Simulation summary

## clean Ge(100)-p(2×2) buckled-dimer surface after addition of 0.8 O atoms per nm², recoil ejection of GeO from the surface, kick along the outward normal to the group GeO as a whole with ligands that it shared with its neighbours, which has 2 Ge-Ge and 1 O-Ge bonds to the surface and whose Ge lies 0.07 Å below the highest atom, 1.28 nm² cell at 0 K
r²SCAN molecular dynamics results
remark: not checked against measurements
outward translational energy of desorbed GeO (estimated, 5.461 eV recoil): 0.19 eV
outward translational energy of desorbed GeO (estimated, 6.09 eV recoil): 1.07 eV
outward translational energy of desorbed GeO (estimated, 6.533 eV recoil): 0.84 eV